First-principles data

formula; symmetry; method; remark; result
SeS3; P1; rev-vdW-DF2; doubtful; directionally averaged hole effective mass (harmonic mean) 0.319 m_0
RbAlSbH; R3m; DFT-r2SCAN; -; directionally averaged hole effective mass (harmonic mean) 0.282 m_0
MgBe3Po4; P-43m; DFT-PBEsol; -; "directionally averaged hole effective mass (harmonic mean) 0.193 m_0; GH 21.37 GPa; Young's modulus (Voigt–Reuss–Hill average) 55.35 GPa; maximum zone-centre phonon frequency ω_max of the modelled cell 452.8 cm⁻¹; mixing energy relative to BePo and MgPo in the F-43m structure 58.57 meV atom⁻¹; polycrystalline Poisson's ratio ν (Hill average) 0.295"
CdHg2S3; Imm2; DFT-r2SCAN; -; directionally averaged hole effective mass (harmonic mean) 0.124 m_0